According to rev-vdW-DF2//r²SCAN+rVV10, fluorinated wurtzite ZnO(0001), with 5.6 bridging F per nm², after replacing 0.9 O per nm² by 2 F each (1.08 nm² cell) (remark: a rebuilt layer, which a real surface needn't reach; the polar slab has an unscreened field) has a shift of the vacuum level from the unmodified surface, relative to the potential deep in the slab of 0.17 eV. According to r²SCAN+rVV10, monolayer MoS2, after replacing 0.7 S per nm² by 2 O each (1.40 nm² cell) has a shift of the vacuum level from the unmodified surface, relative to the potential deep in the slab of 0.35 eV. According to rev-vdW-DF2//r²SCAN+rVV10, initially bare bixbyite In2O3(111), after replacing 6.8 O per nm² by S (surface unit cell of 1.78 nm²) has a shift of the vacuum level from the unmodified surface, relative to the potential deep in the slab of 0.88 eV. According to HSE06//r²SCAN+rVV10, a rearranged form of bare β-Si3N4(0001), after replacing 2 N by 3 O at 1.3 places per nm² (surface unit cell of 1.50 nm²) (remark: a rebuilt layer, which a real surface needn't reach) has a shift of the vacuum level from the unmodified surface, relative to the potential deep in the slab of 0.10 eV. At the RPBE//r²SCAN+rVV10 level, rearranged fluorinated m-ZrO2(-111) with surface F, after 3.0 O/nm² are each replaced by 2 F (surface unit cell of 1.33 nm²) (remark: a rebuilt layer, which a real surface needn't reach) shows a shift of the vacuum level from the unmodified surface, relative to the potential deep in the slab of -0.22 eV. At the HSE06//r²SCAN+rVV10 level, the hydroxylated monoclinic HfO2(001) surface bearing 7.6 bridging OH/nm², after 3.8 OH/nm² were substituted by F (surface unit cell of 1.05 nm²) shows a shift of the vacuum level from the unmodified surface, relative to the potential deep in the slab of 0.79 eV. According to HSE06//r²SCAN+rVV10, a rearranged form of amorphous Al2O3 with OH, after adsorbing 1.8 HCl per nm² (1.11 nm² cell) (remark: a rebuilt layer, which a real surface needn't reach; one patch of a glass that a learned potential made) has a shift of the vacuum level from the unmodified surface, relative to the potential deep in the slab of 0.74 eV. According to rev-vdW-DF2//r²SCAN+rVV10, β-Ga2O3(010) prehydroxylated to 5.8 terminal and 5.8 bridging OH per nm² and then covered with 1.5 adsorbed HCl per nm² (surface unit cell of 1.37 nm²) has a shift of the vacuum level from the unmodified surface, relative to the potential deep in the slab of 0.12 eV. According to RPBE//r²SCAN+rVV10, AlN(10-10), with one OH on each top Al and one H on each top N, after replacing 4.3 OH per nm² by Cl (surface unit cell of 0.93 nm²) (remark: the starting surface has a lower form) has a shift of the vacuum level from the unmodified surface, relative to the potential deep in the slab of 1.10 eV. According to HSE06//r²SCAN+rVV10, the fluorinated (110) surface of rutile SnO2, with initial terminal and bridging F coverages of 4.7 and 4.7 nm⁻², respectively, after substituting 2 F for each of 2.3 O per nm² (surface unit cell of 1.29 nm²) (remark: a rebuilt layer, which a real surface needn't reach; sensitive to the slab's thickness) has a shift of the vacuum level from the unmodified surface, relative to the potential deep in the slab of 0.36 eV. At the RPBE//r²SCAN+rVV10 level, the previously adsorbate-free (100) face of MgO loaded with 8.5 HF per square nanometer (surface unit cell of 1.41 nm²) (remark: a rebuilt layer, which a real surface needn't reach) shows a shift of the vacuum level from the unmodified surface, relative to the potential deep in the slab of 0.04 eV. At the r²SCAN+rVV10 level, hydroxylated anatase TiO2(001) [4.7 terminal OH nm⁻², 1.6 OH nm⁻² → F] (surface unit cell of 1.28 nm²) (remark: a rebuilt layer, which a real surface needn't reach) shows a shift of the vacuum level from the unmodified surface, relative to the potential deep in the slab of 0.38 eV. According to RPBE//r²SCAN+rVV10, Si(100)-(2×1), with one H on each dimer atom, after replacing 1.7 H per nm² by Br (1.18 nm² cell) (remark: r2SCAN+rVV10 missed its lab check on level shifts) has a shift of the vacuum level from the unmodified surface, relative to the potential deep in the slab of 0.36 eV. According to RPBE//r²SCAN+rVV10, GaN(0001), with OH on three in four of the top Ga atoms and H2O on the rest, after adsorbing 1.9 HCl per nm² (1.05 nm² cell) (remark: a rebuilt layer, which a real surface needn't reach; the polar slab has an unscreened field; the starting surface has a lower form) has a shift of the vacuum level from the unmodified surface, relative to the potential deep in the slab of 0.59 eV. At the r²SCAN+rVV10 level, Si0.5Ge0.5(100)-(2×1), with one H on each dimer atom, after adsorbing 2.4 HF per nm² (surface unit cell of 1.23 nm²) (remark: a rebuilt layer, which a real surface needn't reach; one random arrangement of the alloy; this method missed its lab check on level shifts) shows a shift of the vacuum level from the unmodified surface, relative to the potential deep in the slab of 0.42 eV. According to r²SCAN+rVV10, a structurally rearranged OH-functionalized amorphous SiO2 surface following OH-to-F ligand exchange at 1.4 nm⁻² (surface unit cell of 1.45 nm²) (remark: one patch of a glass that a learned potential made) has a shift of the vacuum level from the unmodified surface, relative to the potential deep in the slab of 0.39 eV. According to HSE06//r²SCAN+rVV10, 4H-SiC(0001), with one H on each top Si atom, after adsorbing 8.1 H per nm² (surface unit cell of 0.98 nm²) (remark: a rebuilt layer, which a real surface needn't reach; on the hexagonally stacked one of this polytype's two terraces; r2SCAN+rVV10 missed its lab check on level shifts) has a shift of the vacuum level from the unmodified surface, relative to the potential deep in the slab of -0.41 eV.